Simulation summary

According to DFT (r2SCAN), orthorhombic V₃RuP₄ (space group Cmce, #64) has a calculated density of 5.87 g/cm3, an E_hull (compound itself excluded from the hull) of 56 meV per atom, an atomisation energy per atom of 5.03 eV/atom and a density of states at the Fermi level of 0.48 per eV per atom.

At the DFT (r2SCAN) level, orthorhombic Fe₂BeGe₂ (space group Pnma, #62) shows a calculated density of 7.15 g/cm3, an E_hull (compound itself excluded from the hull) of 135 meV per atom, an atomisation energy per atom of 4.14 eV/atom and a density of states at the Fermi level of 0.34 per eV per atom.

According to DFT-PBE, orthorhombic Li₂CrO₄ (space group Fddd, #70) has a calculated density of 2.14 g/cm3 and an atomisation energy per atom of 4.89 eV/atom. Experiment gives Li2CrO4 (phenacite structure, R-3) a density of 2.426 g/cm³.

According to DFT (r2SCAN), hexagonal Li₂AgAs (space group P6₃/mmc, #194) has a calculated density of 4.79 g/cm3, an E_hull (compound itself excluded from the hull) of 4 meV per atom, an atomisation energy per atom of 2.77 eV/atom and a density of states at the Fermi level of 0.04 per eV per atom.

At the DFT (r2SCAN) level, tetragonal Nb₄NiSi (space group P4/mcc, #124) shows a calculated density of 7.96 g/cm3, an atomisation energy per atom of 6.24 eV/atom and a density of states at the Fermi level of 0.86 per eV per atom.

At the DFT (r2SCAN) level, Fe₂AlO₄ spinel (space group Fd3̄m, #227) shows a calculated density of 4.77 g/cm3, an E_hull (compound itself excluded from the hull) of 65 meV per atom, an atomisation energy per atom of 5.61 eV/atom and a density of states at the Fermi level of 0.47 per eV per atom.

At the r2SCAN+rVV10 level, NaAu2AsP2 (space group C2/c) shows a calculated density of 7.58 g/cm3 and an atomisation energy per atom of 3.41 eV/atom.

According to r2SCAN+rVV10, monoclinic PCl₄ (space group Cm, #8) has a calculated density of 2.07 g/cm3, an E_hull (compound itself excluded from the hull) of 41 meV per atom and an atomisation energy per atom of 2.56 eV/atom.

According to DFT-PBE, monoclinic Na₂V₃O₆ (space group C2/m, #12) has a calculated density of 4.10 g/cm3, an E_hull (compound itself excluded from the hull) of 13 meV per atom, an atomisation energy per atom of 5.56 eV/atom and a density of states at the Fermi level of 0.27 per eV per atom.

According to DFT (r2SCAN), monoclinic CdB₂O₄ (space group C2/c, #15) has a calculated density of 4.44 g/cm3, an E_hull (compound itself excluded from the hull) of 36 meV per atom and an atomisation energy per atom of 5.77 eV/atom.

According to DFT-PBE, LaIrSb (space group P4/nmm) (no spin) has a calculated density of 10.24 g/cm3, an atomisation energy per atom of 5.45 eV/atom and a density of states at the Fermi level of 1.30 per eV per atom.

According to DFT (r2SCAN), Ta7Ru6B8 (space group P6/m) has a calculated density of 13.34 g/cm3, an E_hull (compound itself excluded from the hull) of -14 meV per atom, an atomisation energy per atom of 7.52 eV/atom and a density of states at the Fermi level of 0.43 per eV per atom.

At the DFT (r2SCAN) level, hexagonal Ra₂BaAg₃P₃ (space group P6̄2m, #189) shows a calculated density of 6.80 g/cm3, an E_hull (compound itself excluded from the hull) of 17 meV per atom and an atomisation energy per atom of 3.43 eV/atom.

According to DFT-PBE, C15 NbCo₂ has a calculated density of 9.20 g/cm3, an E_hull (compound itself excluded from the hull) of 24 meV per atom, an atomisation energy per atom of 5.84 eV/atom and a density of states at the Fermi level of 1.63 per eV per atom.

At the r2SCAN+rVV10 level, CsLiMoO4 (space group F-43m) shows a calculated density of 3.24 g/cm3 and an atomisation energy per atom of 5.08 eV/atom.

According to r2SCAN+D4, N2S3Cl2 (space group P21) has a calculated density of 2.16 g/cm3 and an E_hull (compound itself excluded from the hull) of 330 meV per atom.

At the DFT (r2SCAN) level, Yb2ZrS4 (space group Cmmm) shows a calculated density of 5.72 g/cm3 and an atomisation energy per atom of 5.30 eV/atom.

According to DFT-PBE, orthorhombic NaLa(CO₃)₂ (space group Pmc2₁, #26) has a calculated density of 3.51 g/cm3, an E_hull (compound itself excluded from the hull) of 20 meV per atom and an atomisation energy per atom of 6.11 eV/atom.

According to DFT (r2SCAN), hexagonal Ti₂ZnB₂ (space group P6̄m2, #187) has a calculated density of 5.09 g/cm3, an E_hull (compound itself excluded from the hull) of 107 meV per atom, an atomisation energy per atom of 5.32 eV/atom and a density of states at the Fermi level of 0.52 per eV per atom.

According to DFT (r2SCAN), Ni2TaAl (space group Fm-3m) has a calculated density of 10.34 g/cm3, an E_hull (compound itself excluded from the hull) of 8 meV per atom, an atomisation energy per atom of 5.69 eV/atom and a density of states at the Fermi level of 0.51 per eV per atom.

At the r2SCAN+D4 level, Si2H3F5 (space group R3m) shows a calculated density of 1.74 g/cm3 and an E_hull (compound itself excluded from the hull) of 29 meV per atom.

At the DFT (r2SCAN) level, rhombohedral TiNbGaC (space group R3̄m, #166) shows a calculated density of 6.55 g/cm3, an atomisation energy per atom of 6.07 eV/atom and a density of states at the Fermi level of 0.271 per eV per atom.

According to r2SCAN+rVV10, monoclinic Tl₂TeO₃ (space group P2₁/c, #14) has a calculated density of 8.28 g/cm3, an E_hull (compound itself excluded from the hull) of 16 meV per atom and an atomisation energy per atom of 3.63 eV/atom.

According to DFT-PBEsol, hexagonal Ta₂Cr₃Fe (space group P6₃/mmc, #194) has a calculated density of 12.11 g/cm3 and a density of states at the Fermi level of 1.32 per eV per atom.

At the DFT (r2SCAN) level, hexagonal UHfTa₂C₄ (space group P6₃/mmc, #194) shows a calculated density of 13.98 g/cm3, an E_hull (compound itself excluded from the hull) of -7 meV per atom, an atomisation energy per atom of 8.05 eV/atom and a density of states at the Fermi level of 0.47 per eV per atom.

According to r2SCAN+rVV10, ThSiO4 (space group I41/amd) has a calculated density of 6.70 g/cm3, an E_hull (compound itself excluded from the hull) of -17 meV per atom and an atomisation energy per atom of 7.44 eV/atom. Measurements on it find a density of 6.7 g/cm³ (tetragonal, 298 K).

According to r2SCAN+D4, LuOCl (space group R-3m) has a calculated density of 6.83 g/cm3 and an E_hull (compound itself excluded from the hull) of -98 meV per atom.

At the DFT (r2SCAN) level, tetragonal HfV₂N (space group P4/nmm, #129) shows a calculated density of 9.41 g/cm3, an E_hull (compound itself excluded from the hull) of 36 meV per atom, an atomisation energy per atom of 6.11 eV/atom and a density of states at the Fermi level of 0.56 per eV per atom.

At the DFT (r2SCAN) level, olivine-type Mg₂SiS₄ shows a calculated density of 2.43 g/cm3 and an atomisation energy per atom of 4.17 eV/atom.

According to DFT (r2SCAN), orthorhombic Ag₂Se has a calculated density of 8.11 g/cm3, an E_hull (compound itself excluded from the hull) of -60 meV per atom, an atomisation energy per atom of 2.89 eV/atom and a density of states at the Fermi level of 0.02 per eV per atom. As measured, it has a density of 8.25 g/cm³ (α, orthorhombic, pycnometric) and a cohesive energy of 2.91 eV per atom (heats of formation).

At the DFT (r2SCAN) level, tetragonal RbPaS₃ (space group I4/mcm, #140) shows a calculated density of 4.73 g/cm3 and an atomisation energy per atom of 5.02 eV/atom.

According to DFT (r2SCAN), Ca2Os2O7 (space group Fd-3m) has a calculated density of 7.02 g/cm3 and an atomisation energy per atom of 5.62 eV/atom.